[r2SCAN] LiSr3TaO6 (R-3c): temperature derivative of the conduction band minimum energy at 300 K without thermal expansion = -0.32 meV/K, CBM ZPR (fixed lattice) = -234 meV, conduction band edge shift at 300 K (fixed lattice) = -284 meV
[PBEsol on HSE06 bands+SOC] rhombohedral BiAlO3, conduction electrons (remark: The mobility isn't shown to be converged with the carriers' mesh of wavevectors; The power factor isn't converged with the carriers' mesh of wavevectors): drift mobility along the a axis at 300 K = 73 cm2/V·s, carrier drift mobility in the c direction at 300 K = 69 cm2/V·s